C on the N site (CN) (site 2 of 2) in TaNbN in P31m (1 in every 9 substituted) was studied in DFT (r2SCAN), where its substitution energy equals 1.20 eV.

the AlVC2 (10-10) surface in P63mc (8.6 Å slab) was studied in MACE-MPA-0 (machine-learned potential), where its surface energy equals 1.68 J/m².

Within revPBE, a neutral Sb vacancy (VSb) in ordered In0.5Ga0.5As0.5Sb0.5 in R3m (28-atom simulation cell, with respect to the elemental phases) (remark: doubtful: it includes the strain energy of another functional's geometry) is found to have an E_f of 2.68 eV.

Within PET-OMat-S+D3(BJ) (machine-learned potential), a 2D sheet of In2GaSe3 in Cm (2-layer stack) is found to have a cleaving energy of 0.30 J/m².

the ordered Ga0.8Al0.2P (100) surface in I-4m2 (3.9 Å slab) was studied in DFT-PBE, where its ionisation energy equals 5.69 eV.

Within r²SCAN+D3(BJ), Sc on the W site (ScW) (site 2 of 2) in ordered W0.5Mo0.5SSe in P3m1 (1 in every 8 substituted) is found to have a cell parameter a of 3.258 Å, a length of lattice vector c of 25.24 Å, an average of the 6 shortest interatomic distances from the doping site of 2.535 Å and a ΔV_atom/V_atom of 0.878 %.

Within DFT-PBE, the (101) surface plane of tetrataenite (NiFe) (8.2 Å slab) is found to have a magnetization M of 1.70 μ_B/atom.

B substituting for Ni (next to 8 Fe and 4 Pt) in Fe4CoPtNi2 in P4/mmm (1 in 8) was studied in DFT-PBEsol, where its substitution energy equals 1.02 eV.

Within Stillinger-Weber (force field), ordered CdSe0.25Te0.75 in Pm is found to have an atomic volume of 32.3 Å^3/atom.

WTiO4 in Imm2 was studied in DFT-PBEsol, where its DOS within ~0.2 eV of EF equals 0.293 states/eV per atom.

A 2D sheet of ordered SnS0.5Se1.5 in P21/m (2-layer stack) was studied in r²SCAN+D3(BJ), where its CBM depth below vacuum equals 5.25 eV.

Within DFT-PBE, a neutral N vacancy (VN) (next to 4 In and 2 Sc) in ordered Sc0.5In0.5N in Pmmn (supercell of 32 atoms) (remark: doubtful) is found to have a total spin moment ms of the cell of 0.119 μB and a maximum atom-resolved spin moment of 0.009 μB.